- CaPd4Al in P6/mmm, (0001) surface: DFT (r2SCAN) surface energy 1.4 J/m2
- Al15WO24 in R32, (10-11) surface: DFT (r2SCAN) surface energy 2.2 J/m2
- C40 CrSi2 in P6222, (11-20) surface, no spin: DFT (r2SCAN) surface energy 2.3 J/m2
- Ca3AuI5 in P-3m1, (0001) surface: r²SCAN+rVV10 surface energy 0.1 J/m2
- SnGeSiO6 (2 0 1) surface in P4_2nm: DFT (r2SCAN) surface energy 1.0 J/m2
- Ca3LaN3 (0001) surface in P6_3/mmc: DFT (r2SCAN) (remark: may be polar) surface energy 0.8 J/m2
- PbLa3Sb4S12 (1 0 0) surface in P1: r²SCAN+rVV10 surface energy 0.5 J/m2
- Nb2B (3 1 0) surface in I4/mcm: DFT (r2SCAN) surface energy 3.0 J/m2
- CuGe2N3 (3 1 0) surface in Cmc2_1: DFT (r2SCAN) surface energy 1.4 J/m2
- Mn6Pd7Ge5 in Imm2, (101) surface: DFT (r2SCAN) surface energy 1.2 J/m2
- cubic HfO2 (1 1 0) surface in Fm-3m: DFT (r2SCAN) (remark: perhaps lowered by a distortion) surface energy 1.4 J/m2
- Sc8Si4S5 (0 0 1) surface in C2/m: DFT (r2SCAN) surface energy 0.5 J/m2
- Sc7O3N4 in R3m, (11-23) surface: DFT (r2SCAN) surface energy 1.5 J/m2
- CuMgZnTe3 (1 0 4) surface in C2/m: r²SCAN+rVV10 surface energy 0.3 J/m2
- CuReO4 (1 1 4) surface in I-4: r²SCAN+U+rVV10 (remark: perhaps lowered by a distortion) surface energy 0.5 J/m2
- CsSc2ZrTe2 (0 0 1) surface in P4/mmm: DFT (PBEsol) surface energy 0.2 J/m2
- GaAl2Te3 in Cmc21, (023) surface: r²SCAN+D4 (remark: may be polar) surface energy 0.4 J/m2
- IrCu2Zn (0 1 0) surface in Cmcm: DFT (r2SCAN) surface energy 1.7 J/m2
- Cu4Se3 in P63/m, (11-20) surface: DFT (r2SCAN) surface energy 0.3 J/m2
- Na2Mg4TiF14 (0 0 1) surface in C2/m: DFT (r2SCAN) surface energy 0.2 J/m2
- HgCdNb2O7 (1 2 1) surface in Ima2: DFT (r2SCAN) surface energy 1.1 J/m2
- KSc3Zr2S6 in P-3m1, (01-12) surface: DFT (r2SCAN) surface energy 0.7 J/m2
- AgTi3Se6 (11-20) surface in P-31m: DFT (r2SCAN) surface energy 0.4 J/m2
- Ca3Ag8BeV16O48 (1 0 0) surface in P1: DFT (r2SCAN) surface energy 0.6 J/m2